a-InGaZnO$_4$ at a low density of 5.24 g/cm³, O atom (bonded to 1 In, 2 Ga and 1 Zn; to 2 Ga and 1 Zn without the defect; 3.46 Å from the defect) at interstitial H (charge -1; as a hydroxyl; nearest metals Ga at 2.5 Å, In at 2.8 Å, Zn at 3.1 Å, Ga at 3.2 Å and Zn at 5.4 Å) by HSE06 on r2SCAN geometries (remark: such values missed their lab check; a learned potential made the glass; it may ionize in a larger cell; metals trap two of the electrons, and in HSE06 such forms are almost never as stable as charge +1; includes a lasting rearrangement of the glass) -> ¹⁷O C_Q -4.19 MHz